{"compound": "As vacancy close to the interface between Al2O3 and the As-terminated In0.5Ga0.5As(001) surface", "system": "6.8 Å into the In0.5Ga0.5As from interface 1, the upper As-terminated (001) face of In0.5Ga0.5As against Al2O3, at a site bonded to 2 Ga + 2 In", "method": "HISS", "remark": "one site in one model; one charge is only metastable; the defect moves or rebonds away from this site; includes a wider rearrangement of the stack; not converged with the cell's size; the same calculation in HSE06 missed its lab check", "trap energy E_T − E_V for the -2/-3 transition, with respect to the In0.5Ga0.5As valence band [eV]": 0.89}